According to r²SCAN+rVV10, InIBr (space group C2) has a D_calc of 4.48 g/cm³, a signed distance to the hull of all other phases (positive above) of 41 meV per atom and a cohesive energy (E_coh) of 2.58 eV/atom. At the r2SCAN level, CrB-type niobium monoboride shows a D_calc of 7.54 g/cm³, a signed distance to the hull of all other phases (positive above) of -49 meV per atom, a cohesive energy (E_coh) of 7.16 eV/atom and a DOS at the Fermi level of 0.23 per eV per atom. Experiment gives it a density of 7.6 g/cm³ (orthorhombic, theoretical density). At the r2SCAN level, Ga2Cu3Pr (space group Cmmm) shows a D_calc of 8.01 g/cm³, a signed distance to the hull of all other phases (positive above) of 7 meV per atom and a DOS at the Fermi level of 0.37 per eV per atom. At the r²SCAN+rVV10 level, AuPtLa (space group Pmma) shows a D_calc of 13.12 g/cm³, a signed distance to the hull of all other phases (positive above) of 26 meV per atom, a cohesive energy (E_coh) of 5.71 eV/atom and a DOS at the Fermi level of 0.40 per eV per atom.